First-principles data

[GGA-PBEsol] stannite-type Cu2FeGeSe4, using the Cu2FeSnSe4 cell parameters: density of electronic states g(E) within roughly 0.4 eV on either side of the Fermi level = 0.423 states/eV per atom, maximum local spin moment = 3.019 Bohr magnetons
[GGA-PBE] HfNb3N4 [C2/m]: density of electronic states g(E) within roughly 0.4 eV on either side of the Fermi level = 0.311 states/eV per atom, total energy with respect to the Imm2-ordered phase = -3.284 meV atom⁻¹
[GGA-PBE] WMo2TiSe8 [No. 187]: density of electronic states g(E) within roughly 0.4 eV on either side of the Fermi level = 0.177 states/eV per atom
[PBE+D3(BJ)] Ta2WMoSe8 [No. 156], +1.5% [11-20] uniaxial strain: density of electronic states g(E) within roughly 0.4 eV on either side of the Fermi level = 0.352 states/eV per atom, E_strained − E_unstrained = 2.056 meV atom⁻¹, σ (uniaxial, tension positive) = 2.232 GPa
[rSCAN] HfCrSb2 [P-3m1], +1% biaxial strain in the (0001) plane: density of electronic states g(E) within roughly 0.4 eV on either side of the Fermi level = 0.510 states/eV per atom, maximum local spin moment = 3.260 Bohr magnetons
[GGA-PBE] HfSi [Pnma], on the lattice of IrSi: density of electronic states g(E) within roughly 0.4 eV on either side of the Fermi level = 0.765 states/eV per atom
[r²SCAN] HfNbTi2O8 [No. 35], 5 GPa (remark: doubtful): density of electronic states g(E) within roughly 0.4 eV on either side of the Fermi level = 0.290 states/eV per atom, spin polarization near the Fermi level = 69.79 %
[PBE+D3(BJ)] Ta2WReS8 [Pmm2]: density of electronic states g(E) within roughly 0.4 eV on either side of the Fermi level = 0.218 states/eV per atom
[r²SCAN] ZrTiV4Si12 [No. 3]: density of electronic states g(E) within roughly 0.4 eV on either side of the Fermi level = 0.335 states/eV per atom
[rev-vdW-DF2] VSn3S7Se [No. 156], biaxial ε∥ = -1%, (0001) plane: density of electronic states g(E) within roughly 0.4 eV on either side of the Fermi level = 0.291 states/eV per atom, spin polarization near the Fermi level = 67.59 %, maximum local spin moment = 1.187 Bohr magnetons, E_strained − E_unstrained = 1.719 meV atom⁻¹, mean in-plane normal stress in the tension-positive convention = -1.328 GPa
[GGA-PBEsol] rocksalt copper(II) oxide: density of electronic states g(E) within roughly 0.4 eV on either side of the Fermi level = 0.720 states/eV per atom, maximum phonon frequency at Γ (simulation cell) = 389.8 cm^-1
[r²SCAN] Fe4AsPCl2 [P4mm], spins ferromagnetic: density of electronic states g(E) within roughly 0.4 eV on either side of the Fermi level = 0.522 states/eV per atom, spin polarization near the Fermi level = -9.87 %, maximum local spin moment = 2.648 Bohr magnetons
[GGA-PBEsol] Ge3Si2C [No. 8], +3% [001]/[010] shear strain (remark: doubtful: the cells may differ in a second way, such as a distortion that only some of them made, so their differences needn't come from the stated change): density of electronic states g(E) within roughly 0.4 eV on either side of the Fermi level = 0.103 states/eV per atom, E_strained − E_unstrained = 2.153 meV atom⁻¹
[WC] HfWN2 [P-6]: density of electronic states g(E) within roughly 0.4 eV on either side of the Fermi level = 0.135 states/eV per atom
[LAK] Ta4GaTe4Se4 [No. 216] (remark: doubtful: the average over energy may be far from the value at the Fermi level itself, and can even change the other way): density of electronic states g(E) within roughly 0.4 eV on either side of the Fermi level = 0.584 states/eV per atom
[GGA-PBE] Nb2WVO8 [No. 12], biaxially strained by +1.6% in the (100) plane, cell otherwise fixed (remark: not the ground state): density of electronic states g(E) within roughly 0.4 eV on either side of the Fermi level = 0.567 states/eV per atom, spin polarization near the Fermi level = 12.45 %, maximum local spin moment = 1.611 Bohr magnetons, E_strained − E_unstrained = 7.585 meV atom⁻¹, mean in-plane normal stress in the tension-positive convention = 6.389 GPa